bixbyite indium(III) oxide, Mo_In, In site with C2 point symmetry, q = +2, N_unpaired = 1, no scattering by free carriers, 1×10²⁰ defects per cm³
functional: PBEsol (partly with r2SCAN force constants) + T-matrix and Boltzmann transport
remark: the same calculation in r2SCAN missed its lab check on dopants that give free carriers; the defect's scattering is probably a little low; leaves out scattering by the defect's spin or reorientation; the force constants are rough; sensitive to a small gap between the defect's levels
phononic thermal conductivity kph at 200 K: 18.1 W/mK
phononic thermal conductivity kph at 400 K: 8.39 W/mK
phononic thermal conductivity kph at 600 K: 5.72 W/mK

amorphous In-Ga-Zn oxide (In:Ga:Zn = 2:1:3), O atom (of those within 4 Å) whose 1s level changes most at an O vacancy (charge +2)
functional: LAK with a full core hole on r2SCAN geometries
remark: such values missed their lab check; a learned potential made the glass; some sites include a lasting rearrangement of the glass
⟨E_onset⟩ of O K-edge XAS over the 7 sites bound to 1 In and 3 Zn (σ = 0.25 Mb, 1 eV smearing, energy scale set by the measured ZnO peak): 531.47 eV
site-averaged O K-edge XANES centroid (30 sites, range 528–548 eV, broadening 1 eV, aligned to the experimental ZnO peak): 538.41 eV
spectral centre of mass of the O K-edge absorption (528 to 548 eV, 1 eV smearing, calibrated using the measured peak of ZnO, minimum among 30 sites): 537.83 eV
center of gravity of the O K-edge absorption spectrum between 528 and 548 eV (broadened by 1 eV, calibrated against the measured peak of ZnO, highest of 30 sites): 538.92 eV
site-to-site variation (1σ) in the O K-edge XAS centroid energy across 30 sites: 0.25 eV
centre of gravity of the oxygen K-edge absorption spectrum in the range 528–548 eV (broadened by 1 eV, calibrated to the experimental ZnO peak), mean for the 3 sites with 3 In and 1 Zn nearest neighbours: 538.21 eV

SiHI₂ adsorbed at Co/Si-terminated CoSi(100) with 3.2 nm⁻² of pre-adsorbed Me-amd, 1.56 nm² cell, Me-amd: N,N'-dimethylacetamidinate
functional: rev-vdW-DF2
remark: the layer has a lower arrangement that the search missed
net charge of the adsorbed species by Bader analysis: -0.39 e
ΔWF on adsorption: 0.90 eV
largest harmonic frequency of the adsorbed species: 2104 1/cm

beta-Ga2O3 (space group C2/m), Li on Ga's site next to interstitial Li, charge -1, on the Ga site with 6 O at 1.94 to 2.08 Å, atom: Li with 6 O at 1.83 to 2.37 Å and 1 Li at 2.16 Å, part of the defect
functional: PBEsol ΔSCF on r2SCAN geometries
remark: such values missed their lab check, which had only other elements
Li 1s binding energy minus that of lithium substituting for gallium in charge state -2: 0.75 eV

amorphous In-Ga-Zn oxide (In:Ga:Zn = 1:1:4), Zn atom (bonded to 4 O; 3.23 Å from the defect) at an O vacancy holding one H (charge -1; as H on metal; the missing O was bonded to 1 In and 2 Zn; nearest metals Zn at 1.6 Å, Zn at 1.8 Å, In at 1.8 Å, In at 2.8 Å and Zn at 2.8 Å)
functional: r2SCAN
remark: such values missed their lab check; a learned potential made the glass; metals trap two of the electrons, and in HSE06 such forms are almost never as stable as charge +1; the sign means little, as η is near 1
⁶⁷Zn quadrupole coupling constant (C_Q): 19.7 MHz
quadrupolar asymmetry parameter ηQ: 0.99

initially clean ZrN(100) after adsorption of 9.5 H atoms per nm², removal of one surface atom as NH3(g), 0.84 nm² supercell
functional: rev-vdW-DF2//r2SCAN+rVV10
remark: not checked against measurements; an upper bound
lowest removal energy found among the sites, with any ligands supplied by the surface: 2.91 eV

reaction Ni(tmeda)(C2H4)Cl* → Ni(tmeda)Cl* + C2H4* on Al-terminated NiAl(100), tmeda: tetramethylethylenediamine
functional: rev-vdW-DF2
remark: this method puts whole depositions too far uphill; a bond is so stretched that an adsorbate may be little more than its pieces
energy of reaction with all species adsorbed separately: -1.94 eV

an extra Ni atom in amorphous HfSiO4, charge 0, mean over cells' lowest sites
functional: DD-PBE0 on r2SCAN geometries
remark: not checked against measurements; a learned potential made the glass
incorporation energy relative to an isolated Ni atom: -1.28 eV